Computed values

MgSe2O5 (Pbcn, No. 60), promethium-for-magnesium substitution (Pm_Mg), growth conditions most conducive to defect formation by r²SCAN with HSE06 band edges (remark: further charges may be stable) -> energy of formation for net charge +1 with the electron chemical potential at the VBM -0.48 eV, energy of formation for net charge 0 with the electron chemical potential at the VBM 2.53 eV, energy of formation for net charge -1 with the electron chemical potential at the VBM 5.45 eV
Sr2ZnP2 (Cmc21), P vacancy, site 4a at 0 0.44 0.8 by r²SCAN+rVV10 with HSE06 band edges (remark: further charges may be stable) -> emission FWHM at 300 K for electron capture in charge state +2 0.29 eV
In2O3 (Ia-3), Li migration by the interstitial mechanism, bixbyite, charge +1 by r²SCAN -> migration barrier for 3D diffusion 0.44 eV
okayamalite (Ca2SiB2O7), silicon vacancy (V_Si) by r²SCAN with HSE06 band edges (remark: further charges may be stable) -> (2+/+) defect level above the top of the valence band 1.29 eV, (2+/+) defect level below the bottom of the conduction band 6.43 eV, (+/0) defect level above the top of the valence band 1.93 eV, (+/0) defect level below the bottom of the conduction band 5.79 eV, (0/−) defect level above the top of the valence band 2.43 eV, (0/−) defect level below the bottom of the conduction band 5.29 eV